When a Re-on-Mn substitution (site 2 of 3) in TaMn5Al4 (P4/mmm, #123) (1 in 20) is calculated with DFT (PBEsol), the DOS near E_F (about ±0.4 eV) is 0.870 states/eV per atom, the spin polarisation in the vicinity of the Fermi level is -60.79 %, the net μ_spin per cell is 28.91 μB and the largest on-site spin moment is 2.293 μB. We ran DFT (r2SCAN) on a Ga-on-Al substitution (12-fold site) in epsilon-Fe5Al8 (1 in 16) and found that its DOS near E_F (about ±0.4 eV) is 0.359 states/eV per atom, its spin polarisation in the vicinity of the Fermi level is -31.26 %, its net μ_spin per cell is 16.59 μB and its largest on-site spin moment is 2.243 μB. We ran DFT (r2SCAN) on Mn substituting for Fe in Fe2Co3Pt4 (C2/m) (25% Mn) and found that its DOS near E_F (about ±0.4 eV) is 0.558 states/eV per atom, its spin polarisation in the vicinity of the Fermi level is -50.11 %, its net μ_spin per cell is 28.12 μB and its largest on-site spin moment is 3.905 μB. We ran DFT-LDA on Mg3AuZn2 (P4/mmm) and found that its DOS near E_F (about ±0.4 eV) is 0.284 states/eV per atom.